Computed values

r²SCAN+rVV10 predicts that the removal of one surface atom as SiF4(g) on α-cristobalite SiO2(101) with 4.9 F per nm², after adsorbing 3.7 HF per nm² (1.63 nm² cell) (remark: not checked against measurements; a rebuilt layer, which a real surface needn't reach; an upper bound) has a lowest removal energy found among the sites, with any ligands supplied by the surface of 2.30 eV.
r²SCAN+rVV10 predicts that the removal of one surface atom as HfF4(g) on m-HfO2(-111) with 2.3 terminal and 2.3 bridging OH nm⁻², after F substitution of 4.6 OH nm⁻² (lateral cell area of 1.31 nm²) (remark: not checked against measurements; an upper bound) has a lowest removal energy found among the sites, with any ligands supplied by the surface of 8.95 eV.
r²SCAN+rVV10 gives the removal of one surface atom as Ru(g) on O adsorbed on clean Ru(10-10), coverage 13.1 nm⁻² (lateral cell area of 0.92 nm²) (remark: not checked against measurements; an upper bound; r2SCAN+rVV10's magnetism here may be an artefact) a lowest removal energy found among the sites, with any ligands supplied by the surface of 7.49 eV.
RPBE//r²SCAN+rVV10 gives the removal of one surface atom as InCl(g) on Cl-adsorbed InP(110) (θ = 16.3 Cl/nm², initially adsorbate-free surface) (lateral cell area of 1.47 nm²) (remark: not checked against measurements; a rebuilt layer, which a real surface needn't reach; an upper bound) a lowest removal energy found among the sites, with any ligands supplied by the surface of 0.82 eV.
r²SCAN+rVV10 predicts that the removal of one surface atom as H2O(g) on HCl/a-Al2O3 (coverage 5.4 nm⁻², clean starting surface) (lateral cell area of 1.11 nm²) (remark: not checked against measurements; a rebuilt layer, which a real surface needn't reach; an upper bound; one patch of a glass that a learned potential made) has a lowest removal energy found among the sites, with any ligands supplied by the surface of 1.34 eV.
RPBE//r²SCAN+rVV10 predicts that the removal of one surface atom as SiCl2(g) on Cl-terminated Si(111) (one Cl per top Si atom) with 5.2 Cl per nm² additionally adsorbed (lateral cell area of 1.15 nm²) (remark: not checked against measurements; a rebuilt layer, which a real surface needn't reach; an upper bound) has a lowest removal energy found among the sites, with any ligands supplied by the surface of 1.55 eV.
RPBE//r²SCAN+rVV10 predicts that the removal of one surface atom as AlCl3(g) on initially bare AlN(10-10), after replacing 1.1 N per nm² by 3 Cl each (0.93 nm² cell) (remark: not checked against measurements; an upper bound) has a lowest removal energy found among the sites, with any ligands supplied by the surface of 5.38 eV.
r²SCAN+rVV10 predicts that the removal of one surface atom as GeF2(g) on HF-adsorbed Ge(100) (θ = 6.3 HF/nm², clean starting surface: p(2×2), buckled dimers) (lateral cell area of 1.28 nm²) (remark: not checked against measurements; a rebuilt layer, which a real surface needn't reach; an upper bound) has a lowest removal energy found among the sites, with any ligands supplied by the surface of 2.50 eV.
rev-vdW-DF2//r²SCAN+rVV10 predicts that the removal of one surface atom as Ti(g) on initially pristine TiN (100), with 1.4 N per nm² replaced by O (lateral cell area of 0.71 nm²) (remark: not checked against measurements; an upper bound) has a lowest removal energy found among the sites, with any ligands supplied by the surface of 8.59 eV.
r²SCAN+rVV10 predicts that the removal of one surface atom as H2O(g) on H-covered bixbyite In2O3(111) (6.8 H/nm², initially bare) (lateral cell area of 1.78 nm²) (remark: not checked against measurements; a rebuilt layer, which a real surface needn't reach; an upper bound; electrons probably enter the slab's conduction band, so it's sensitive to the cell and method) has a lowest removal energy found among the sites, with any ligands supplied by the surface of 1.37 eV.
rev-vdW-DF2//r²SCAN+rVV10 predicts that the removal of one surface atom as GaCl3(g) on initially clean amorphous InGaZnO4 with 6.0 O atoms per nm² each replaced by 2 Cl (lateral cell area of 1.16 nm²) (remark: not checked against measurements; a rebuilt layer, which a real surface needn't reach; an upper bound; one patch of a glass that a learned potential made) has a lowest removal energy found among the sites, with any ligands supplied by the surface of 0.47 eV.
r²SCAN+rVV10 gives the removal of one surface atom as Pd(g) on adsorbate-free Pd(111) (lateral cell area of 0.79 nm²) (remark: not checked against measurements; an upper bound; its electronic state is in doubt; r2SCAN+rVV10's magnetism here may be an artefact) a lowest removal energy found among the sites, with any ligands supplied by the surface of 5.48 eV.
rev-vdW-DF2//r²SCAN+rVV10 predicts that the removal of one surface atom as AlO(g) on initially bare Al(100), after adsorbing 9.4 O per nm² (1.27 nm² cell) (remark: not checked against measurements; a rebuilt layer, which a real surface needn't reach; an upper bound) has a lowest removal energy found among the sites, with any ligands supplied by the surface of 6.35 eV.
rev-vdW-DF2//r²SCAN+rVV10 gives the removal of one surface atom as Mo(g) on initially bare Mo(100), after adsorbing 7.6 F per nm² (0.79 nm² cell) (remark: not checked against measurements; an upper bound; r2SCAN+rVV10's magnetism here may be an artefact) a lowest removal energy found among the sites, with any ligands supplied by the surface of 7.32 eV.
rev-vdW-DF2//r²SCAN+rVV10 predicts that the removal of one surface atom as WCl4(g) on Cl adsorbed on clean W(110), coverage 7.1 nm⁻² (lateral cell area of 0.85 nm²) (remark: not checked against measurements; an upper bound) has a lowest removal energy found among the sites, with any ligands supplied by the surface of 9.04 eV.
RPBE//r²SCAN+rVV10 gives the removal of one surface atom as SiF3(g) on Si0.5Ge0.5(100)-(2×1), with one H on each dimer atom, after adsorbing 4.9 HF per nm² (lateral cell area of 1.23 nm²) (remark: not checked against measurements; a rebuilt layer, which a real surface needn't reach; an upper bound; one random arrangement of the alloy) a lowest removal energy found among the sites, with any ligands supplied by the surface of 2.47 eV.
RPBE//r²SCAN+rVV10 gives the removal of one surface atom as Ru(g) on I-adsorbed RuAl(110) (θ = 4.0 I/nm², initially adsorbate-free surface) (lateral cell area of 1.00 nm²) (remark: not checked against measurements; an upper bound; r2SCAN+rVV10's magnetism here may be an artefact) a lowest removal energy found among the sites, with any ligands supplied by the surface of 6.76 eV.
RPBE//r²SCAN+rVV10 predicts that the removal of one surface atom as Pt(g) on Br adsorbed on clean Pt(111), coverage 1.2 nm⁻² (lateral cell area of 0.80 nm²) (remark: not checked against measurements; an upper bound; r2SCAN+rVV10's magnetism here may be an artefact) has a lowest removal energy found among the sites, with any ligands supplied by the surface of 5.40 eV.
rev-vdW-DF2//r²SCAN+rVV10 gives the removal of one surface atom as CuBr2(g) on Br adsorbed on clean Cu(111), coverage 18.2 nm⁻² (lateral cell area of 0.66 nm²) (remark: not checked against measurements; a rebuilt layer, which a real surface needn't reach; an upper bound) a lowest removal energy found among the sites, with any ligands supplied by the surface of 1.08 eV.
rev-vdW-DF2//r²SCAN+rVV10 gives the removal of one surface atom as H2O(g) on initially bare ZrO2(-111) (monoclinic phase) + 3.0 HBr/nm² adsorbed (lateral cell area of 1.33 nm²) (remark: not checked against measurements; a rebuilt layer, which a real surface needn't reach; an upper bound) a lowest removal energy found among the sites, with any ligands supplied by the surface of 1.20 eV.
r²SCAN+rVV10 predicts that the removal of one surface atom as H2O(g) on HCl/anatase-TiO2(101) (coverage 7.8 nm⁻², clean starting surface) (lateral cell area of 1.16 nm²) (remark: not checked against measurements; an upper bound) has a lowest removal energy found among the sites, with any ligands supplied by the surface of 0.65 eV.
rev-vdW-DF2//r²SCAN+rVV10 predicts that the removal of one surface atom as H2O(g) on hydroxylated cubic bixbyite Y2O3(111) (initial bridging OH density 3.1 nm⁻²) at an adsorbed HF coverage of 0.5 nm⁻² (lateral cell area of 1.94 nm²) (remark: not checked against measurements; an upper bound) has a lowest removal energy found among the sites, with any ligands supplied by the surface of 2.01 eV.
RPBE//r²SCAN+rVV10 gives the removal of one surface atom as SiCl4(g) on initially clean β-Si3N4(10-10) surface after adsorption of 6.8 HCl molecules per nm² (lateral cell area of 1.32 nm²) (remark: not checked against measurements; a rebuilt layer, which a real surface needn't reach; an upper bound) a lowest removal energy found among the sites, with any ligands supplied by the surface of 1.26 eV.
r²SCAN+rVV10 predicts that the removal of one surface atom as NH3(g) on GaN(0001) with 5.7 × 10¹⁴ HF/cm² adsorbed on an initial termination of 75% Ga–OH and 25% Ga–H2O (lateral cell area of 1.05 nm²) (remark: not checked against measurements; a rebuilt layer, which a real surface needn't reach; an upper bound; the polar slab has an unscreened field; the starting surface has a lower form) has a lowest removal energy found among the sites, with any ligands supplied by the surface of 2.33 eV.
r²SCAN+rVV10 gives the removal of one surface atom as TaCl(g) on Cl/c-TaN(100) (cubic phase) with 7.8 Cl atoms nm⁻² adsorbed on the originally clean surface (lateral cell area of 0.77 nm²) (remark: not checked against measurements; an upper bound; r2SCAN+rVV10's magnetism here may be an artefact; the starting surface has a lower form) a lowest removal energy found among the sites, with any ligands supplied by the surface of 7.90 eV.
r²SCAN+rVV10 gives the removal of one surface atom as MgCl2(g) on initially bare MgO(100), after replacing 0.7 O per nm² by 2 Cl each (lateral cell area of 1.41 nm²) (remark: not checked against measurements; an upper bound) a lowest removal energy found among the sites, with any ligands supplied by the surface of 5.88 eV.
RPBE//r²SCAN+rVV10 predicts that the removal of one surface atom as H2O(g) on (10-10) surface of wurtzite ZnO with 8.9 HBr per nm² adsorbed on the bare surface (lateral cell area of 1.34 nm²) (remark: not checked against measurements; a rebuilt layer, which a real surface needn't reach; an upper bound) has a lowest removal energy found among the sites, with any ligands supplied by the surface of 1.27 eV.